Task: estimate the r²SCAN result for an interstitial Nb atom (Nb_i) in silicon (q = -1) (remark: such values missed their lab check; one k-point can split like atoms by about 0.3 eV; the frozen core may make Si's shifts 10 to 20% too large).
Answer: initial-state Si 2p binding-energy shift from the perfect crystal (one atom 2.4 Å from the defect's centre) 0.06 eV, initial-state Si 2p binding-energy shift from the perfect crystal (mean over 3 atoms 2.5 Å from the defect's centre) 0.06 eV, initial-state Si 2p binding-energy shift from the perfect crystal (mean over 6 atoms 2.8 Å from the defect's centre) -0.25 eV, initial-state Si 2p binding-energy shift from the perfect crystal (mean over 5 atoms 4.5 Å from the defect's centre) -0.24 eV and initial-state Si 2p binding-energy shift from the perfect crystal (mean over 2 atoms 4.7 Å from the defect's centre) -0.24 eV

Task: estimate the r²SCAN result for Li on Zn's site next to a vacancy of O in InGaZnO4 (space group P2/m) (Ga and Zn ordered in rows, charge +1, on the O site with 1 Zn at 1.98 Å and 3 In at 2.15 to 2.17 Å) (remark: such values missed their lab check).
Answer: initial-state O 1s binding-energy shift from the perfect crystal (one atom 1.9 Å from the defect's centre) -0.06 eV, initial-state O 1s binding-energy shift from the perfect crystal (one atom 2.2 Å from the defect's centre) -0.25 eV, initial-state O 1s binding-energy shift from the perfect crystal (one atom 2.3 Å from the defect's centre) -0.25 eV, initial-state O 1s binding-energy shift from the perfect crystal (one atom 3.1 Å from the defect's centre) 0.29 eV, initial-state O 1s binding-energy shift from the perfect crystal (one atom 3.4 Å from the defect's centre) 0.76 eV and initial-state O 1s binding-energy shift from the perfect crystal (one atom 3.6 Å from the defect's centre) 0.62 eV

Task: estimate the r2SCAN+rVV10//PBE0-D3(BJ) result for the gas-phase reaction AlHF2 → AlF2 + H (remark: not checked against measurements).
Answer: reaction enthalpy at 298 K 341.0 kJ/mol

Q: What does RPBE + harmonic transition-state theory on rescaled rev-vdW-DF2 geometries and vibrations give for inward transport of hydrogen atoms at the (100)-oriented palladium surface (1.6 × 10¹⁴ H atoms/cm², from the preferred adsorption site to the preferred site up to 2.15 Å below the surface, tunneling not included)?
A: The log10 of the rate constant in s⁻¹ (200 °C) is 9.5, the log10 of the rate constant in s⁻¹ (300 °C) is 10.1 and the log10 of the rate constant in s⁻¹ (400 °C) is 10.5.